| Crystal | Space group | System | Method | Result |
|---|---|---|---|---|
| TiCrAl6 | P4/mmm | neutral Cr vacancy, 32-atom cell | SCAN+rVV10 | density of states within about 0.4 eV of the Fermi level 0.342 states/eV per atom; spin polarisation near the Fermi level -18.87 %; net spin moment of the cell 5.024 μB; largest spin moment on one atom 2.795 μB |
| Mo6PtNi | P4/mmm | - | DFT (PBEsol) | density of states within about 0.4 eV of the Fermi level 0.875 states/eV per atom |
| Ta3V3Rh2 | R32 | neutral Rh vacancy, 32-atom cell | r2SCAN+SOC | density of states within about 0.4 eV of the Fermi level 0.916 states/eV per atom |
| CaPtZnAl2 | I4mm | neutral O interstitial, 25-atom cell | r2SCAN-L | density of states within about 0.4 eV of the Fermi level 0.430 states/eV per atom |
| tetragonal Ca₂Pt₃NiSi₄ | P4̄m2 | neutral Si vacancy (site 3 of 3), 30-atom cell | DFT (PBEsol) | density of states within about 0.4 eV of the Fermi level 0.468 states/eV per atom |
| trigonal Ni₂Au₃CuSn₆ | P3̄m1 | neutral Cu on the Au site (next to 1 Cu, 1 Ni and 6 Sn), 36-atom cell | AM05 | density of states within about 0.4 eV of the Fermi level 0.405 states/eV per atom |
| orthorhombic SrAg₂Al₅ | Immm | - | mBEEF | density of states within about 0.4 eV of the Fermi level 0.285 states/eV per atom |
| hexagonal YZrB₄ | P6/mmm | neutral Zr on the Y site, 24-atom cell | r2SCAN meta-GGA | density of states within about 0.4 eV of the Fermi level 0.178 states/eV per atom |